DFT results

(0001) surface of α-quartz SiO2 bearing 9.7 geminal silanols per nm², band of the O-H stretch of hydrogen-bonded OH bonded to Si (the higher in wavenumber of 2 such; one mode per cell) at the reacting site after the step O-H* + SiMe3(NMe2) → O-SiMe3* + HNMe2, 1.4 nm² cell
functional: r²SCAN+rVV10
remark: the product may have lower forms
mean length of the stretching bonds: 0.975 Å
Cartesian force constant between the bond's two atoms (along the bond): 43.1 eV/Å²
hydrogen-bond length from H to O: 1.81 Å

ferroelectric orthorhombic HfO2, yttrium-on-hafnium substitution paired with a zirconium-on-hafnium substitution, charge +1, spin 1, about C1 symmetry, nucleus: Zr with 7 O at 2.03 to 2.26 Å, part of the defect, 4.37 Å from the atom with the most spin
functional: HSE06 hybrid DFT
remark: the electron may be partly the host's own
quadrupole coupling eQVzz/h of ⁹¹Zr: -17.0 MHz
field-gradient asymmetry η: 0.86
net spin on the atom (in its Voronoi cell): 0.000 electrons

rhombohedral MoS2, interstitial potassium atom, in the growth that favours it most, with chemical potentials relative to the elements of -1.59 eV for K
functional: r²SCAN+rVV10 with HSE06 band edges + a hydrogenic model with r²SCAN's band mass
remark: a lower state may be missing; not converged with the cell's size; not checked against measurements
formation energy with Fermi level at valence band top (charge 0): 3.24 eV

the aqueous cleavage of the Ga-O bond of Ga(OH)F(H2O)-OGa(OH)2(H2O) (a cluster model of Ga2O3) by H3PO4, 3 further explicit waters, etchant at 1 mol/L, a path on which the metal first binds the new group
functional: r²SCAN-D4/SMD//B3LYP-D4
remark: this method missed its lab check; the metal has fewer neighbors than in many solids, so may react far more easily than its film; the metal may hold too few waters; ωB97M-V's barriers on metals are below measured ones; forms with a further bridge, which can be much lower, were left out
Gibbs energy barrier at 25 °C (largest rise from the reactants or any minimum reached first): 52.1 kJ/mol
log10 of the Eyring rate per bond in s⁻¹ (25 °C, 1 mol/L of etchant): 3.7

gas-phase ligand exchange Cu(dmap)2 + AlCl3 → Cu(dmap)Cl + Al(dmap)Cl2, dmap: 1-dimethylamino-2-propoxide
functional: ωB97M-V//ωB97X-D3(BJ)
remark: not checked against measurements
reaction enthalpy at 298 K: -124.0 kJ/mol
Gibbs energy of reaction at 100 °C and 1 bar: -132.6 kJ/mol
Gibbs energy of reaction at 200 °C and 1 bar: -135.0 kJ/mol
Gibbs energy of reaction at 300 °C and 1 bar: -137.3 kJ/mol
Gibbs energy of reaction at 400 °C and 1 bar: -139.7 kJ/mol

amorphous In-Zn-O with In:Zn = 1:5, O atom (bonded to 1 In and 2 Zn at 1.94 to 2.06 Å), defect-free, quenched sample 6
functional: HSE06 on r²SCAN geometries
remark: such values missed their lab check; a learned potential made the glass
quadrupole coupling C_Q of ¹⁷O: 2.80 MHz

amorphous In-Ga-Zn oxide (In:Ga:Zn = 5:1:3), O atom (neighbours Zn at 1.92 Å (which has 5 O), In at 2.12 Å (5 O), Zn at 2.13 Å (4 O), In at 2.17 Å (6 O); 2.51 Å from the defect) at interstitial H (charge -1; as H on metal; nearest metals Zn at 1.7 Å, In at 1.9 Å, In at 2.7 Å, In at 3.3 Å and Ga at 3.3 Å)
functional: r2SCAN meta-GGA
remark: not checked against measurements; a learned potential made the glass; usually not the lowest form at this charge; without the cell's charged background, about 0.2 eV higher per unit of positive charge; with the core hole its sign may differ
initial-state O 1s binding-energy shift (relative to its element's mean in the defect-free film): -0.51 eV
initial-state O 1s binding-energy shift (relative to the same atom without the defect): -0.75 eV

the first transition state in the aqueous cleavage of the Si-O bond of Si(OH)3-OH by HF2⁻, 6 further explicit waters, etchant at 1 mol/L, associative path; at this point: Si-F forms
functional: B3LYP-D4/C-PCM
Si-O distance (bond to the leaving group): 1.665 Å
magnitude of the imaginary frequency: 173 cm-1
Si-F distance (forming bond): 2.166 Å
angle between the forming bond and the bond to the leaving group: 81 degrees

interstitial O near the a-HfO2/a-SiO2 interface, 3.4 Å into the amorphous HfO2 from interface 2, bonded to 2 O at charge +2, bonded to 4 Hf at charge -2
functional: HISS
remark: one site in one model; a metastable level in HSE06; includes a wider rearrangement of the stack; the defect moves or rebonds away from this site; the same calculation in HSE06 missed its lab check
transition level above valence band of amorphous HfO2 (-1/-2): 2.13 eV

4H-CSi, aluminum-on-silicon substitution paired with a chlorine-on-carbon substitution, 4H polytype, charge +1, spin 1/2, on the hexagonal site of C and the hexagonal site of Si, about Cs symmetry, nucleus: Cl with 3 Si at 2.24 to 2.48 Å and 1 Al at 2.30 Å, part of the defect, 2.48 Å from the atom with the most spin
functional: HSE06 hybrid DFT
remark: the isotropic part lacks core polarization; in a test radical the isotropic part was over 25% off the all-electron value
principal ³⁵Cl hyperfine value (smallest in size): 66.0 MHz
principal ³⁵Cl hyperfine value (middle in size): 66.7 MHz
principal ³⁵Cl hyperfine value (largest in size): 72.1 MHz

indium on the hafnium site near the interface of a-HfO2 on a-In3GaZn2O8, 1.2 Å into the amorphous HfO2 from interface 2, at a site bonded to 6 O
functional: r2SCAN meta-GGA
remark: one site in one model; shallow levels aren't counted
stable charge with the Fermi level at the VBM of amorphous In3GaZn2O8: 1 e
stable charge with the Fermi level at the CBM of amorphous In3GaZn2O8: -1 e

N on O's site in amorphous In-Ga-Zn oxide (In:Ga:Zn = 1:1:4), Fermi level at the conduction band minimum, against ½N2 and ½O2
functional: DD-PBE0
remark: a learned potential made the glass; not checked against measurements, and a related check on crystals missed
standard deviation over sites of the formation energy (charge +1): 0.39 eV

wurtzite Al0.67Sc0.33N (0001) film on a Mo(110) bottom contact and under a W(110) top contact, electrodes shorted, 8 cation planes thick, ordered alloy with zigzag chains of the rarer cation, bcc Mo and bcc W strained to fit the film, abrupt single-domain model
functional: r²SCAN+rVV10
remark: not checked against measurements; such voltages were far off in lab checks, mostly with the wrong sign
built-in voltage (top electron barrier minus bottom, at zero displacement field): -0.02 V

GaN, fluorine-on-nitrogen substitution paired with a magnesium-on-gallium substitution, charge 0, spin 1/2, about C1 symmetry, nucleus: N with 4 Ga at 1.94 to 1.95 Å, 1.95 Å from the atom with the most spin
functional: HSE06 hybrid DFT
remark: this charge is never the stable one
net p spin on the atom (in its PAW sphere): 0.037 electrons

anatase-phase TiO2 with 2 Ga substituted for Ti and 1 O atom removed in a cell of 24 formula units, lowest arrangement found, stress-free, space group P2/m, the ideal anatase cell's axes a ≤ b, single domain at 0 K and fixed strain
functional: DFT (PBEsol)
remark: the same calculation in r2SCAN+rVV10 missed its lab check; its symmetry isn't settled
permittivity between fields of ±1 MV/cm (along b): 58.1
polarization induced by 1 MV/cm (along b): 5.05 μC/cm²
energy density stored at 1 MV/cm (along b): 2.51 J/cm³

PbZrO3 (Pbam), interstitial N
functional: HSE06 hybrid DFT
remark: the guest may have taken a host atom's site
distance from the N atom to its nearest neighbour, Zr (charge -3): 2.09 Å